{"formula": "(001)-oriented PdCu₃As₂ surface", "sg": "P4̄m2", "case": "film thickness 5.9 Å", "xc": "LDA", "avg. NN distance r_NN [Å]": 2.578, "slab thickness d between the centres of the outermost atoms [Å]": 3.698, "shortest interatomic distance [Å]": 2.547}
{"formula": "ZrSnSe4", "sg": "Imma", "case": "(110) surface, 8.2 Å film", "xc": "PBE", "avg. NN distance r_NN [Å]": 2.603, "slab thickness d between the centres of the outermost atoms [Å]": 6.383, "shortest interatomic distance [Å]": 2.559}
{"formula": "(100)-oriented Ni₂InSb surface", "sg": "Pmn2₁", "case": "film thickness 3.8 Å", "xc": "PBE", "avg. NN distance r_NN [Å]": 2.441, "slab thickness d between the centres of the outermost atoms [Å]": 3.279, "shortest interatomic distance [Å]": 2.361}
{"formula": "BiSb3Se4Te2", "sg": "Pm", "case": "sheet, 1 layer", "xc": "r2SCAN+D3(BJ)", "avg. NN distance r_NN [Å]": 2.813, "thickness d from the bottommost to the topmost atom [Å]": 7.263, "cell length a [Å]": 4.115, "b-axis length [Å]": 7.174}
{"formula": "SnPb2Ge3", "sg": "I-4m2", "case": "(100) surface, 4.5 Å film", "xc": "PBE", "avg. NN distance r_NN [Å]": 2.730, "slab thickness d between the centres of the outermost atoms [Å]": 3.256, "shortest interatomic distance [Å]": 2.675}
{"formula": "RuCoAl", "sg": "I4mm", "case": "(100) surface, 5.7 Å film", "xc": "PBEsol", "avg. NN distance r_NN [Å]": 2.462, "slab thickness d between the centres of the outermost atoms [Å]": 4.131, "shortest interatomic distance [Å]": 2.447}
{"formula": "(110)-oriented Hf₃TiCN₃ surface", "sg": "P4mm", "case": "film thickness 9.0 Å", "xc": "PBE", "avg. NN distance r_NN [Å]": 2.144, "slab thickness d between the centres of the outermost atoms [Å]": 6.977, "shortest interatomic distance [Å]": 1.997}
{"formula": "TlYS2", "sg": "R-3m", "case": "(11-20) surface, 5.9 Å film", "xc": "r2SCAN", "avg. NN distance r_NN [Å]": 2.773, "slab thickness d between the centres of the outermost atoms [Å]": 4.207, "shortest interatomic distance [Å]": 2.591}